Simulation summary

Task: estimate the DFT (r2SCAN) result for Y8CoAl3 [P63mc].
Answer: mean Bader atomic volume of yttrium 19.8 Å3, mean Bader atomic volume of cobalt 34.9 Å3 and mean Bader atomic volume of aluminum 40.1 Å3

Q: What does hybrid DFT (HSE06) give for C6H7NO6S2 [P-1, No. 2]?
A: The computed Eg is 4.97 eV.

Task: estimate the r2SCAN+U result for RbMnScF6 [P312].
Answer: μ_Mn 4.28 μB

Task: estimate the DFT (r2SCAN) result for Sr3Mg2Zn4 [C2/m].
Answer: mean Bader charge on strontium atoms 1.29 e, mean Bader charge on magnesium atoms 0.97 e and mean Bader charge on zinc atoms -1.45 e

Task: estimate the r2SCAN+U result for Bi2FeSnO6 [P21/c].
Answer: mean Bader atomic volume of bismuth 17.0 Å3, mean Bader atomic volume of iron 9.7 Å3, mean Bader atomic volume of tin 9.8 Å3 and mean Bader atomic volume of oxygen 12.8 Å3

Q: What does DFT (r2SCAN) give for Ga2NiPdSr [I-4m2, No. 119] (remark: metallic, and in good metals electrons carry most of the heat)?
A: The bulk/shear modulus ratio is 3.90, the longitudinal elastic wave velocity (vl) is 3.66 km/s, the transverse elastic wave velocity vt is 1.60 km/s, the average sound speed v_avg is 1.81 km/s, the Debye temp. is 201 K and the lower limit of lattice thermal conductivity is 0.53 W m-1 K-1.

Q: What does r2SCAN+U give for FeO24Sb3V6 [R3, No. 146]?
A: The unsigned on-site spin magnetic moment (Fe, w/ SOC) is 4.01 μB and the net spin moment μS from a spin-orbit calculation is 5.00 μB per formula unit.

Q: What does r2SCAN+rVV10 give for ordered BaTe0.5Se2.5 [Cm, No. 8]?
A: The mean Bader atomic volume of barium is 27.6 Å3, the mean Bader atomic volume of tellurium is 33.4 Å3 and the mean Bader atomic volume of selenium is 31.6 Å3.